Calculated properties

Within DFT (LDA), Co5Ni2In11 [No. 1] (remark: the magnetic order is undecided) is found to have a magnetic moment per atom of 0.00 μB/atom.

GaNbWO6 [No. 4] was studied in DFT (r2SCAN), where its density ρ equals 7.54 g/cm^3, its E_hull (compound itself excluded from the hull) equals 55 meV atom⁻¹ and its cohesive energy equals 6.17 eV per atom.

Zr4TaNbN6 [No. 187] was studied in DFT (r2SCAN), where its heat of formation equals -1.69 eV per atom.

TiIrO4 [No. 7] (nonmagnetic calculation) was studied in DFT (r2SCAN), where its density ρ equals 7.96 g/cm^3, its cohesive energy equals 5.93 eV per atom and its density of states at the Fermi level equals 0.363 per eV per atom.

When Co3B (orthorhombic, Pnma) is measured, the density is 8.13 g/cm³. Co3B [No. 63] was studied in DFT (r2SCAN), where its density ρ equals 8.47 g/cm^3, its E_hull (compound itself excluded from the hull) equals 44 meV atom⁻¹, its cohesive energy equals 5.19 eV per atom and its density of states at the Fermi level equals 0.80 per eV per atom.

Within r²SCAN+U, NiPd2O5 [No. 9] is found to have a magnetic moment per atom of 0.00 μB/atom.

La2Re2O7 [Fd-3m] was studied in DFT (r2SCAN), where its density ρ equals 8.55 g/cm^3, its E_hull (compound itself excluded from the hull) equals 117 meV atom⁻¹ and its cohesive energy equals 6.46 eV per atom.

Mn2NiGe2 [No. 187] was studied in DFT (r2SCAN), where its calculated band-gap energy equals 0.00 eV.

SrCo2Rh3 [No. 191] was studied in DFT (r2SCAN), where its density ρ equals 8.46 g/cm^3, its E_hull (compound itself excluded from the hull) equals 119 meV atom⁻¹, its cohesive energy equals 4.63 eV per atom and its density of states at the Fermi level equals 0.81 per eV per atom.

Within hybrid DFT (HSE06), BiInO3 [No. 2] is found to have a calculated band-gap energy of 3.53 eV.

MgV4O10 [No. 2] was studied in r²SCAN+U, where its V/N equals 12.1 Å3/atom.

Within DFT (r2SCAN), Ti2Si5 [No. 115] is found to have a heat of formation of -0.42 eV per atom.

ZnCrTiSe3S [No. 63] was studied in r²SCAN+rVV10, where its calculated band-gap energy equals 0.23 eV.

In experiments on SiO2 (P3221), the band gap is 8.9 eV (α-quartz). alpha-quartz SiO2 [No. 154] was studied in an optimally tuned hybrid, where its calculated band-gap energy equals 10.19 eV.

Li2Y2FeS5 [No. 156] was studied in DFT (r2SCAN), where its calculated minimum direct energy gap equals 0.65 eV.

Sc3BSe6 [P63/m] was studied in r²SCAN+rVV10, where its magnetic moment per atom equals 0.00 μB/atom.

BiMoO4 [P21/c] was studied in r²SCAN+rVV10, where its V/N equals 12.8 Å3/atom.

AlCr3Te6 [No. 162] was studied in DFT (r2SCAN), where its maximum local moment m_max equals 3.46 μB, its spontaneous magnetization equals 0.41 T, its absolute DOS spin polarization at E_F equals 89 % and its energy by which FM order is favored over the best competing order equals 24 meV per magnetic atom.

Ru3Te5 [No. 166] was studied in r²SCAN+rVV10, where its magnetic moment per atom equals 0.00 μB/atom.

Within DFT (r2SCAN), Be3WMo2N6 [No. 8] is found to have a V/N of 9.1 Å3/atom.

Within DFT (r2SCAN), ZnRh2O5 [No. 62] (remark: the magnetic order is undecided) is found to have a maximum local moment m_max of 0.41 μB, a spontaneous magnetization of 0.00 T, an absolute DOS spin polarization at E_F of 0.00 % and an energy by which FM order is favored over the best competing order of -3 meV per magnetic atom.

Within hybrid DFT (HSE06), Ag2W2O7 [Cmc21] is found to have a calculated minimum direct energy gap of 2.89 eV, a calculated band-gap energy (incl. SOC) of 2.82 eV, a density ρ of 7.76 g/cm^3 and an E_hull (compound itself excluded from the hull) of 49 meV atom⁻¹.

Ni2ZrO5 [Pnnm] was studied in r²SCAN+U, where its magnetic moment per atom equals 0.00 μB/atom.

The (0001) surface of Zn6FeGaO9 [P63/mmc] was studied in r²SCAN+U, where its surface formation energy equals 2.07 J/m².